First-principles data

Formula; Space group; Case; Method; Remark; Result
cubic Mo (molybdenum); Im-3m, cubic; Al on one Mo site paired with F displaced from the center of a second, vacant Mo site, 108-site supercell; RPBE on rescaled r²SCAN geometries; "the same calculation in r2SCAN missed its lab check on indium's pairs in Cu and Ag; may include binding to the vacancy beside F"; binding energy (of the most stable configuration found, positive if they attract) 0.255 eV
cubic Al (aluminium); Fm-3m, cubic; pair of N atoms occupying interstitial sites, 108-site supercell, 3.20 Å apart, sharing no host neighbours, each N beside 4 Al; PBEsol on rescaled r²SCAN geometries; "not checked against measurements; takes r2SCAN's k-mesh correction, which is too large for this functional; the interaction reaches far, so further shells and periodic images may matter"; binding energy (positive if they attract) 0.168 eV
single Li atom on freestanding pristine monolayer 1T-HfSe2; -; -; rev-vdW-DF2 on r²SCAN+rVV10 geometries; the same calculation in r2SCAN+rVV10 missed its lab check; binding energy (at its deepest site, against the free atom, positive if bound) 2.67 eV
one Ti atom on free-standing monolayer GaSe with one Se vacancy in the upper face; -; -; HSE06+rVV10 on r²SCAN+rVV10 geometries; "the same calculation in r2SCAN+rVV10 missed its lab check; a lower state that displaces an atom of the sheet isn't counted"; "binding energy (at its deepest site, against the free atom, positive if bound) 4.29 eV; energy relative to an adatom on the pristine sheet (at its deepest site) -3.28 eV"
single Ga atom on freestanding 1T-TiS2 monolayer with two S vacancies at nearest sites on opposite faces; -; -; r²SCAN+rVV10; "this method missed its lab check; the empty opening is metastable"; "binding energy (at its deepest site, against the free atom, positive if bound) 2.82 eV; energy relative to the free atom (at the transition state for passing through) -1.46 eV; energy relative to bulk Ga (at its deepest site) 0.21 eV; energy relative to bulk Ga (at the transition state for passing through) 1.57 eV; energy relative to an adatom on the pristine sheet (at its deepest site) 0.17 eV; energy relative to an adatom on the pristine sheet (at the transition state for passing through) 1.53 eV"
one Ag atom on free-standing monolayer 1H-MoSe2 with two neighbouring empty Se columns; -; -; RPBE on r²SCAN+rVV10 geometries; the same calculation in r2SCAN+rVV10 missed its lab check; "binding energy (at its deepest site, against the free atom, positive if bound) 1.58 eV; energy relative to the free atom (at the transition state for passing through) -0.37 eV; energy relative to an adatom on the pristine sheet (at its deepest site) -1.42 eV; energy relative to an adatom on the pristine sheet (at the transition state for passing through) -0.20 eV"
isolated Rh atom on suspended single-layer h-BN containing a V_B, strained 2% biaxially in tension; -; -; rev-vdW-DF2 on r²SCAN+rVV10 geometries; the same calculation in r2SCAN+rVV10 missed its lab check; "binding energy (at its deepest site, against the free atom, positive if bound) 9.01 eV; energy relative to the free atom (at the transition state for passing through) -6.96 eV; energy relative to an adatom on the pristine sheet (at its deepest site) -7.54 eV; energy relative to an adatom on the pristine sheet (at the transition state for passing through) -5.49 eV"
single Rh adatom on suspended graphene with a tetravacancy made by removing one C atom and its three neighbours, each of its 6 edge atoms terminated by one H; -; -; RPBE on r²SCAN+rVV10 geometries; "the same calculation in r2SCAN+rVV10 missed its lab check; a lower state that displaces an atom of the sheet isn't counted"; "binding energy (at its deepest site, against the free atom, positive if bound) 2.35 eV; energy relative to an adatom on the pristine sheet (at its deepest site) -1.45 eV"
cubic Cu (copper); Fm-3m, cubic; substitutional-interstitial Ti-O pair (Ti on the Cu site), 108-site supercell, 1.82 Å apart, sharing 4 host neighbours, O beside 5 Cu; RPBE on rescaled r²SCAN geometries; not checked against measurements; binding energy (positive if they attract) 1.313 eV
one Bi atom on a free-standing 1H-MoSe2 sheet missing one complete MoSe_6 trigonal prism; -; -; HSE06+rVV10 on r²SCAN+rVV10 geometries; "the same calculation in r2SCAN+rVV10 missed its lab check; the empty opening is metastable"; "binding energy (at its deepest site, against the free atom, positive if bound) 5.87 eV; energy relative to an adatom on the pristine sheet (at its deepest site) -5.47 eV"
one O atom on free-standing monolayer 1H-MoS2 with O in place of one S of the upper face; -; -; rev-vdW-DF2 on r²SCAN+rVV10 geometries; barely checked against measurements; "binding energy (at its deepest site, against the free atom, positive if bound) 3.64 eV; energy relative to ½ O2 (at its deepest site) -0.58 eV; energy relative to an adatom on the pristine sheet (at its deepest site) -0.01 eV"
single Mo adatom on freestanding monolayer graphene with a divacancy edged by 4 alternating N and O dopants; -; -; r²SCAN+rVV10; "this method missed its lab check; a lower state that displaces an atom of the sheet isn't counted"; "binding energy (at its deepest site, against the free atom, positive if bound) 4.04 eV; energy relative to bulk Mo (at its deepest site) 1.95 eV; energy relative to an adatom on the pristine sheet (at its deepest site) -3.74 eV"
single Ga atom on suspended single-layer 1T-PtS2 with one V_S in the top face; -; -; RPBE on r²SCAN+rVV10 geometries; "the same calculation in r2SCAN+rVV10 missed its lab check; may not be converged; a lower state that displaces an atom of the sheet isn't counted"; "binding energy (at its deepest site, against the free atom, positive if bound) 1.94 eV; energy relative to an adatom on the pristine sheet (at its deepest site) -0.68 eV"
one Sb atom on free-standing monolayer h-BN with a 21.8° tilt boundary of pentagons and heptagons, with B-B bonds; -; -; HSE06+rVV10 on r²SCAN+rVV10 geometries; the same calculation in r2SCAN+rVV10 missed its lab check; "binding energy (at its deepest site, against the free atom, positive if bound) 0.32 eV; energy relative to the free atom (at the transition state for passing through) 5.96 eV; energy relative to an adatom on the pristine sheet (at its deepest site) -0.14 eV; energy relative to an adatom on the pristine sheet (at the transition state for passing through) 6.14 eV"
1H-MoSe2 monolayer, free-standing, with one top-side Se point vacancy and one Ni atom; -; -; rev-vdW-DF2 on r²SCAN+rVV10 geometries; the same calculation in r2SCAN+rVV10 missed its lab check; "binding energy (at its deepest site, against the free atom, positive if bound) 4.47 eV; energy relative to the free atom (at the transition state for passing through) -1.83 eV; energy relative to an adatom on the pristine sheet (at its deepest site) -1.46 eV; energy relative to an adatom on the pristine sheet (at the transition state for passing through) 1.17 eV"
one Pd atom on free-standing monolayer h-BN with a four-atom hole (one N and its three neighbours) whose 6 rim atoms are replaced by O; -; -; rev-vdW-DF2 on r²SCAN+rVV10 geometries; "the same calculation in r2SCAN+rVV10 missed its lab check; a site away from the opening is lower"; "binding energy (at its deepest site, against the free atom, positive if bound) 0.50 eV; energy relative to an adatom on the pristine sheet (at its deepest site) 0.61 eV"
one Sb atom on free-standing graphene with a 21.8° tilt boundary of pentagons and heptagons; -; -; r²SCAN+rVV10; this method missed its lab check; "binding energy (at its deepest site, against the free atom, positive if bound) 0.18 eV; energy relative to the free atom (at the transition state for passing through) 7.89 eV; energy relative to bulk Sb (at its deepest site) 2.61 eV; energy relative to bulk Sb (at the transition state for passing through) 10.68 eV; energy relative to an adatom on the pristine sheet (at its deepest site) -0.01 eV; energy relative to an adatom on the pristine sheet (at the transition state for passing through) 8.05 eV"
single Cu atom on freestanding pristine monolayer 1T-ZrS2; -; -; RPBE on r²SCAN+rVV10 geometries; the same calculation in r2SCAN+rVV10 missed its lab check; binding energy (at its deepest site, against the free atom, positive if bound) 2.33 eV
one W atom on suspended single-layer 1H-WSe2 with two vertically aligned Se vacancies, one per face; -; -; HSE06+rVV10 on r²SCAN+rVV10 geometries; the same calculation in r2SCAN+rVV10 missed its lab check; "binding energy (at its deepest site, against the free atom, positive if bound) 5.21 eV; energy relative to the free atom (at the transition state for passing through) -3.48 eV; energy relative to an adatom on the pristine sheet (at its deepest site) -4.04 eV; energy relative to an adatom on the pristine sheet (at the transition state for passing through) -2.31 eV"
single Zn atom on suspended single-layer 1T-HfS2 with one V_S in the top face; -; -; HSE06+rVV10 on r²SCAN+rVV10 geometries; the same calculation in r2SCAN+rVV10 missed its lab check; "binding energy (at its deepest site, against the free atom, positive if bound) 1.16 eV; energy relative to the free atom (at the transition state for passing through) 0.93 eV; energy relative to an adatom on the pristine sheet (at its deepest site) -0.97 eV; energy relative to an adatom on the pristine sheet (at the transition state for passing through) 1.13 eV"
single Mn atom on suspended single-layer 1T-PtS2 with one V_S in the top face; -; -; HSE06+rVV10 on r²SCAN+rVV10 geometries; "the same calculation in r2SCAN+rVV10 missed its lab check; a lower state that displaces an atom of the sheet isn't counted"; "binding energy (at its deepest site, against the free atom, positive if bound) 3.67 eV; energy relative to an adatom on the pristine sheet (at its deepest site) -1.33 eV"
one Al atom on free-standing monolayer h-BN with a six-atom hole (one ring); -; -; r²SCAN+rVV10; this method missed its lab check; "binding energy (at its deepest site, against the free atom, positive if bound) 5.59 eV; energy relative to bulk Al (at its deepest site) -1.85 eV; energy relative to an adatom on the pristine sheet (at its deepest site) -5.29 eV"
one In atom on free-standing monolayer 1H-MoS2 with two neighbouring empty S columns; -; -; rev-vdW-DF2 on r²SCAN+rVV10 geometries; the same calculation in r2SCAN+rVV10 missed its lab check; "binding energy (at its deepest site, against the free atom, positive if bound) 2.68 eV; energy relative to the free atom (at the transition state for passing through) 0.42 eV; energy relative to an adatom on the pristine sheet (at its deepest site) -1.41 eV; energy relative to an adatom on the pristine sheet (at the transition state for passing through) 1.70 eV"
one Na atom on a free-standing 1H-WS2 sheet missing one complete WS_6 trigonal prism; -; -; rev-vdW-DF2 on r²SCAN+rVV10 geometries; "the same calculation in r2SCAN+rVV10 missed its lab check; the empty opening is metastable"; "binding energy (at its deepest site, against the free atom, positive if bound) 2.95 eV; energy relative to an adatom on the pristine sheet (at its deepest site) -2.19 eV"
1H-TaS2 monolayer, free-standing, with one top-side S point vacancy and one K atom; -; -; rev-vdW-DF2; "the same calculation in r2SCAN+rVV10 missed its lab check; a site away from the opening is lower"; "binding energy (at its deepest site, against the free atom, positive if bound) 3.05 eV; energy relative to bulk K (at its deepest site) -2.22 eV; energy relative to an adatom on the pristine sheet (at its deepest site) 0.36 eV"
Ti adatom on a free-standing 1H-WS2 monolayer with two neighbouring V_S2 column vacancies, top and bottom S missing in each; -; -; r²SCAN+rVV10; this method missed its lab check; "binding energy (at its deepest site, against the free atom, positive if bound) 5.11 eV; energy relative to the free atom (at the transition state for passing through) -2.27 eV; energy relative to bulk Ti (at its deepest site) -0.23 eV; energy relative to bulk Ti (at the transition state for passing through) 2.61 eV; energy relative to an adatom on the pristine sheet (at its deepest site) -3.23 eV; energy relative to an adatom on the pristine sheet (at the transition state for passing through) -0.39 eV"
Mn on free-standing divacancy graphene; -; -; HSE06+rVV10 on r²SCAN+rVV10 geometries; the same calculation in r2SCAN+rVV10 missed its lab check; "binding energy (at its deepest site, against the free atom, positive if bound) 4.60 eV; energy relative to the free atom (at the transition state for passing through) -4.37 eV; energy relative to an adatom on the pristine sheet (at its deepest site) -4.57 eV; energy relative to an adatom on the pristine sheet (at the transition state for passing through) -4.33 eV"
isolated Mo atom on suspended single-layer h-BN with a V_B defect whose 3 nearest-neighbour atoms are replaced by O; -; -; HSE06+rVV10 on r²SCAN+rVV10 geometries; the same calculation in r2SCAN+rVV10 missed its lab check; "binding energy (at its deepest site, against the free atom, positive if bound) 0.27 eV; energy relative to the free atom (at the transition state for passing through) 3.11 eV; energy relative to an adatom on the pristine sheet (at its deepest site) -0.04 eV; energy relative to an adatom on the pristine sheet (at the transition state for passing through) 3.34 eV"
single Cl atom on freestanding 1L h-BN with one V_B defect; -; -; rev-vdW-DF2 on r²SCAN+rVV10 geometries; barely checked against measurements; "binding energy (at its deepest site, against the free atom, positive if bound) 2.61 eV; energy relative to ½ Cl2 (at its deepest site) -1.20 eV; energy relative to an adatom on the pristine sheet (at its deepest site) -1.87 eV"
single Se atom on a pristine freestanding h-BN monolayer; -; -; r²SCAN+rVV10; barely checked against measurements; binding energy (at its deepest site, against the free atom, positive if bound) 0.45 eV
one Cu atom on a perfect, vacancy-free 1H-WS2 ML sheet (freestanding); -; -; HSE06+rVV10 on r²SCAN+rVV10 geometries; the same calculation in r2SCAN+rVV10 missed its lab check; "binding energy (at its deepest site, against the free atom, positive if bound) 0.96 eV; energy relative to the free atom (at the transition state for passing through) 3.66 eV"
single Pd atom on suspended single-layer 1T-ZrS2 with one V_S in the top face; -; -; rev-vdW-DF2 on r²SCAN+rVV10 geometries; the same calculation in r2SCAN+rVV10 missed its lab check; "binding energy (at its deepest site, against the free atom, positive if bound) 4.24 eV; energy relative to the free atom (at the transition state for passing through) -2.40 eV; energy relative to an adatom on the pristine sheet (at its deepest site) -0.56 eV; energy relative to an adatom on the pristine sheet (at the transition state for passing through) 1.28 eV"